Simulation summary

When the (101) face of lithium aluminum telluride LiAlTe₂ (space group I4̄2d) (against: water) is calculated with band alignment (HSE06, as a correction to r2SCAN+rVV10) (remark: from the mean of two faces 0.9 eV apart; about 0.3 eV less on a face of like energy), the HSE06 driving force for photocatalytic H₂ evolution at pH 7 is 1.26 eV. We ran r²SCAN on the (121) face of vanadium gallium carbide V₅GaC₂ (space group Immm) and found that its surface formation energy is 2.7 J m⁻². We ran r²SCAN on Th2CuAl2Si3 (space group P3m1) and found that its ΔHf is -0.5 eV atom⁻¹. When the barium hafnium sulfide Ba₂HfS₅ (space group P2) is calculated with r2SCAN+rVV10, the computed band gap is 0.7 eV. We ran r2SCAN+U on Fe₃MgGe₂O₈ (space group R3̄m) and found that its bulk elastic modulus is 184 GPa. We ran r²SCAN on LiV3N4 (space group P63/mmc) and found that its volume is 9 Å³/atom. When PdSiTe (space group P2₁3) is calculated with r²SCAN, the crystallographic density Dx is 7.23 g/cm3, the formation energy with respect to competing phases is 145 meV/atom, the E_coh is 3.93 eV atom⁻¹ and the D(EF) is 0.14 per eV per atom. When Ti2Ta2SiB6 (space group P-6m2) is calculated with r²SCAN, the ΔHf is -0.9 eV atom⁻¹. When the (112̄0) face of lanthanum lutetium molybdenum antimonide La₃Lu₃MoSb₂ (space group P6̄2m) is calculated with PBEsol, the surface formation energy is 1.0 J m⁻². When the (110) face of Al₂Ga₄AuAg₂Li₃O₁₂ (space group Cmcm) is calculated with r²SCAN, the surface formation energy is 1.4 J m⁻². When the lithium cadmium selenide Li₂CdSe₂ (space group Pmn2₁) is calculated with r2SCAN+rVV10, the computed smallest direct gap is 2.11 eV. When the magnesium selenide MgSe (space group Pa3̄) is calculated with r2SCAN+rVV10, the computed band gap is 2.4 eV. Measurements on MgSe (zinc blende, F-43m) find a band gap of 4.05 eV (300 K). We ran r²SCAN on MgGe₂₈MoTe₆Se₂₄ (space group P1) and found that its computed band gap is 0.0 eV. We ran r²SCAN on TiV4O12 (space group P213) and found that its computed smallest direct gap is 2.04 eV. When TlRhO2(OH)2 (space group P21) is calculated with r2SCAN+rVV10, the computed band gap is 0.7 eV. When the potassium sodium zinc phosphide KNaZn₂P₂ (space group P3̄m1) is calculated with r2SCAN+rVV10, the shear modulus G is 33 GPa and the E-modulus is 79 GPa. When LiB₂₆N₂₆ (space group P1̄) is calculated with r2SCAN+D4 (remark: the magnetic order is undecided), the net magnetization is 0.0 μB per atom. When intermetallic Pd₃Cu (space group P3̄m1) is calculated with r²SCAN (remark: the magnetic order is undecided), the net magnetization is 0.1 μB per atom. When Li₂CO₃·H₂O (space group C2/c) is calculated with HSE06+D3, the computed band gap is 6.8 eV. When V₈Ag₆GdNaO₈F₃₂ (space group P1) is calculated with r²SCAN (remark: the magnetic order is undecided), the highest magnetic moment on any atom is 6.85 Bohr magnetons, the volume magnetization μ0M is 0.14 T and the magnetic energy difference ΔE = E_other − EFM (lowest-energy other order) is 0.0 meV per magnetic atom. When RbSbOF₄ (space group P2₁/m) is calculated with r2SCAN+rVV10, the net magnetization is 0.0 μB per atom. When the (0001) face of tantalum boride Ta₂B (space group P3̄m1) is calculated with r²SCAN, the surface formation energy is 2.6 J m⁻². We ran r²SCAN on the (21̄1̄3) face of lead gallium tantalum oxide Pb₂GaTaO₆ (space group R3) and found that its surface formation energy is 1.0 J m⁻². When the (102) surface of CuAlSn2As4 (space group I-42m) is calculated with r²SCAN, the IP is 5.0 eV. We ran r²SCAN on the (101) face of magnesium zirconium nitride MgZr₂N₃ (space group Pnma) and found that its work function Φ is 2.4 eV. When the tungsten molybdenum carbide WMo₃C₂ (space group Pc) is calculated with r²SCAN, the net magnetization is 0.0 μB per atom. We ran r²SCAN on the barium scandium selenide BaSc₆Se₉ (space group P3̄1m) and found that its shear modulus G is 26 GPa and its E-modulus is 66 GPa. We ran r²SCAN on La₂SiO (space group R3̄m) and found that its crystallographic density Dx is 5.80 g/cm3, its formation energy with respect to competing phases is 262 meV/atom, its E_coh is 5.56 eV atom⁻¹ and its D(EF) is 0.59 per eV per atom. When MoWN₄H₄ (space group P6̄m2) is calculated with HSE06, the computed smallest direct gap is 2.09 eV and the computed Eg^SOC is 1.83 eV. When the lanthanum silicide LaSi₂ (space group P4₂/mmc) is calculated with r²SCAN, the bulk elastic modulus is 81 GPa. We ran r2SCAN, harmonic on the calcium oxide CaO₂ (space group C2/c) and found that its lowest Γ-point optical phonon frequency (r2SCAN, negative if imaginary) is 159 1/cm, its r2SCAN maximum zone-center phonon frequency without the nonanalytic correction is 892 1/cm, its minimum r2SCAN phonon frequency at cell-doubling zone-boundary points (negative if imaginary) is 96 1/cm, its phonon ω_min (r2SCAN, negative if imaginary, else 0) is 0 1/cm, its highest r2SCAN phonon frequency is 892 1/cm and its mean phonon wavenumber at the r²SCAN level is 335 1/cm. When BeGeN2 (space group P21) is calculated with HSE06, the net magnetization is 0.0 μB per atom.